B2NP in No. 115 was studied in PBEsol (remark: doubtful: the gap is so narrow that the bands may be inverted), where its directionally averaged hole effective mass (harmonic mean) equals 0.243 m₀. ordered K0.5Na0.5CuSe in No. 164 was studied in r2SCAN+D4, where its directionally averaged hole effective mass (harmonic mean) equals 0.196 m₀. Be3Zn3TeSe5 in No. 8 was studied in PBEsol (remark: doubtful: it relaxed to a cell whose proportions differ from the given one's by over 8%), where its directionally averaged hole effective mass (harmonic mean) equals 0.309 m₀, its VRH shear modulus G equals 35.32 GPa, its E_VRH equals 90.09 GPa, its max. Γ phonon freq. (computed cell) equals 497.8 cm^-1, its excess enthalpy over a mechanical mixture of R3m BeZnTe2 and R3m BeZnSe2 equals 28.95 meV atom⁻¹ and its isotropic Poisson ratio (VRH) equals 0.275. stannite Cu2CdGeS4 was studied in LDA, where its directionally averaged hole effective mass (harmonic mean) equals 0.196 m₀.